First-principles data

We ran r²SCAN on an O atom (bonded to 2 In and 2 Zn; 3.34 Å from the defect) at an O vacancy holding two H (charge 0; as two H on metals; the missing O was bonded to 1 In, 1 Ga and 2 Zn; nearest metals Ga at 1.8 Å, Zn at 2.1 Å, In at 2.4 Å, Zn at 2.6 Å and Ga at 3.3 Å) in amorphous In-Ga-Zn-O (In:Ga:Zn = 1:1:4) (remark: not checked against measurements; a learned potential made the glass; with the core hole its sign may differ) and found that its O 1s binding energy shift without final-state effects, relative to the O average in the defect-free film is 0.10 eV and its defect-induced initial-state shift in the O 1s binding energy of the same atom is 0.08 eV.
We ran r2SCAN molecular dynamics on one impact of a neutral 25 eV Ar atom on hydroxylated monoclinic HfO2(001), with 7.6 bridging OH per nm², after adding 7.6 HF per nm² (normally incident, aimed 1.80 Å from H at height 0.1 Å and 0.96 Å from F at depth 0.9 Å, substrate temperature 0 K, depths relative to the highest substrate atom, negative above it) (remark: one trajectory, not a mean) and found that its distance from the projectile to the nearest atom at 39.6 fs is 2.21 angstrom, its distance from the projectile to the nearest atom at 59.1 fs is 2.11 angstrom, its distance from the projectile to the nearest atom at 130.5 fs is 2.59 angstrom, its distance from the projectile to the nearest atom at 189.2 fs is 2.70 angstrom, its distance from the projectile to the nearest atom at 214.9 fs is 2.21 angstrom and its distance from the projectile to the nearest atom at 263.4 fs is 2.85 angstrom.
We ran LAK on r2SCAN geometries on the F-43m phase of BP with Ge-for-P substitution at 6.25% of the P positions (doping level 2.7×10²¹ cm⁻³) (periodically doped with neutral impurities, r2SCAN cell parameters from before doping, excluding SOC) (remark: not checked against measurements) and found that its shift of the lowest VBM sublevel (doped − undoped) is -1.292 eV, its spectral weight of the lowest sublevel of the split valence band edge is 9 %, its dopant-induced energy shift of the second-lowest-lying state split from the valence-band edge is 0.333 eV and its spectral weight of the second-lowest sublevel of the split valence band edge is 89 %.
We ran rev-vdW-DF2 on the band of the N-H stretch of weakly hydrogen-bonded NH bonded to two Si (2 modes per cell) at the reacting site before the step N-H* + SiCl4 → N-SiCl3* + HCl on (0001) surface of β-Si3N4 bearing 6.0 NH2 and 6.0 NH per square nanometer (cell covering 1.5 square nanometres) (remark: such values missed their lab check in r2SCAN+rVV10) and found that its intensity-weighted harmonic frequency ΣI_iω_i/ΣI_i is 3260 cm-1.
When the ligand transfer F* + SiCl2(CH3)2 → Cl* + SiFCl(CH3)2, which hands Cl to a top Pb atom (originally bonded to 7 F) on β-phase PbF2(111) (simulation cell with a 1.35 nm² cross-section parallel to the surface) is calculated with RPBE//r2SCAN+rVV10 (remark: r2SCAN+rVV10 missed its lab check on barriers; a barrierless path may exist; a lower path may exist; a more strongly bound state lies off this path), the overall barrier including desorption (largest rise from any state to a later one) is 1.00 eV.
When the reaction NH3(g) → NH2* + H* (dissociative adsorption; NH2 goes to the Ga atom and H to the N atom) at two bonded surface atoms (bare Ga and bare N) on GaN (10-10) (clean, 1 Si in nearest like top-layer site not bonded to reaction site) (cell cross-section 1.32 nm² parallel to the surface) is calculated with HSE06-D3(BJ)//r2SCAN+rVV10 (remark: not checked against measurements; the adsorbed state is at another site), the adsorption energy before reaction (negative if bound) is -1.97 eV.
When the band of the umbrella of CH3 bonded to N (one mode per cell) at the reacting site after the step Si-H* + Hf(NEtMe)4 → Si-NEtMe* + HfH(NEtMe)3 on dimerized Si(100) slab (2×1 reconstruction, one terminal H per dimer atom) (cell covering 1.2 square nanometres) is calculated with GGA-PBEsol (remark: not checked against measurements; the product may have lower forms), the infrared intensity per cell for polarization perpendicular to the surface is 0.3 km/mol.
When a bilayer of BiTeCl (Te-Bi-Cl from the bottom) sliding from AbC AbC to AbC BcA stacking (site letters run upward through the stack, cations lowercase and anions uppercase) is calculated with HSE06-D3(BJ) on r2SCAN+rVV10 geometries (remark: not checked against measurements), the change in the electrostatic potential discontinuity, top-side minus bottom-side vacuum is 63.3 mV and the reversible 2D polarisation P_⊥ (half the absolute change in perpendicular dipole moment per unit area) is 0.280 pC/m.
We ran r2SCAN+rVV10 on rescaled r2SCAN geometries on Ar bound to the N vacancy in TaN (P-6m2) (Ar coordinated by 6 Ta and 8 N) (remark: not checked against measurements; the small cell strains the interstitial, raising its energy; a lower, broken-up form of the interstitial isn't counted) and found that its vacancy trapping energy of interstitial argon neglecting zero-point energy (positive when trapping is favorable) is 7.89 eV and its Ar–vacancy binding energy (relative to interstitial Ar, positive for attraction, with r2SCAN ZPE correction) is 7.89 eV.
We ran ωB97X-D3(BJ) on the transition state of the gas-phase abstraction Rh(Me-amd)(CO)2 + Cl → Rh(CH3NC(CH2)NCH3)(CO)2 + HCl (doublet path; Me-amd: N,N'-dimethylacetamidinate) and found that its absolute value of the imaginary frequency is 910 cm-1, its Hirshfeld charge of the first reactant fragment is 0.42 e and its spin density summed over the first reactant's atoms is 1.02.
We ran r2SCAN ΔSCF on HSE06 geometries on an N atom (bonded to 2 Si at 1.63 Å with an angle of 121°; 3.8 Å from the defect's centre; 3.4 Å into the amorphous Si3N4 from the interface) at a Si dangling bond (backed by three N) with B in place of the Si (charge -2; 6.6 Å into the amorphous Si3N4 from the interface) in a stack of Si3N4 with an overlayer of SiO2 (remark: atoms' shifts narrowly missed their lab check; one small model of the interface; its carriers may lie in a trap of the stack's own) and found that its defect-induced shift in the N 1s binding energy of the same atom is -3.07 eV.
When a Mn-on-B substitution in c-BN (net spin moment: 3 μB for charge +1, 4 μB for charge 0, metastable defect configuration for charge +1) is calculated with HSE (remark: from an extrapolated curve; such barriers missed their lab check, and real ones can be far lower), the height of the crossing point above the initial-state minimum in the configuration coordinate diagram, hole capture at q = 0 is 0.51 eV.
When H interstitial near the amorphous Al2O3/amorphous Si3N4 interface (on the a-Si3N4 side, 2.3 Å from interface 2, bonds: 1 N at charge +1, 1 Al and 1 Si at charge -1) is calculated with HSE (remark: one site in one model; its depth differs with its charge; this method missed its lab check; includes rebonding), the ΔQ between the relaxed geometries of charge states +1 and -1 is 11.0 amu^½ Å.
We ran r2SCAN+rVV10 on a gain peak (mostly the antisymmetric C-H stretch of CH3 bonded to In) in the infrared difference spectrum (after less before, reacting groups only, field normal to the surface, 20 cm-1 line width) of the step Hf-O-H* + InMe3 → Hf-O-InMe2* + CH4 (earlier: HfCl4 binds at O-H and loses Cl as HCl, then H2O replaces the grafted group's Cl with OH, releasing HCl (three times)) on α-cristobalite SiO2(101) surface with 4.9 single silanol groups per nm² (cell covering 1.6 square nanometres) (remark: such values missed their lab check in r2SCAN+rVV10; the product may have lower forms) and found that its harmonic normal-mode frequency is 3130 cm-1.
We ran LAK on r2SCAN geometries on an O atom (bonded to 2 Ga and 1 Zn; 3.18 Å from the defect) at interstitial H (charge -1; as H on metal; nearest metals Zn at 1.7 Å, Ga at 1.7 Å, Ga at 3.2 Å, Ga at 3.3 Å and Ga at 3.4 Å) in Ga-Zn-O in the amorphous phase (Ga:Zn at. ratio 2:1) (remark: such values missed their lab check; a learned potential made the glass; usually not the lowest form at this charge; includes a lasting rearrangement of the glass; the sign means little, as η is near 1) and found that its ¹⁷O NMR quadrupolar coupling parameter C_Q is 5.28 MHz.
When one triplet O2 molecule in amorphous CaMgSi2O6 network (at one cell's bottleneck, in a ring of 2 Ca, 4 Si and 6 O atoms, centred 1.47 Å from the nearest atom of the undisturbed glass, closest contact O to O 2.34 Å) is calculated with PBE0-D3(BJ) on r2SCAN+rVV10 geometries (remark: not checked against measurements; a learned potential made the glass; bonds of the glass change; the search can miss sites where the gas takes an electron or reacts), the permeation energy barrier ΔE_perm (top of the easiest pathway through the glass, with the free gas as zero) is 1.87 eV and the diffusion activation energy E_D (maximum along the most favourable pathway through the glass, measured from the most stable site) is 1.37 eV.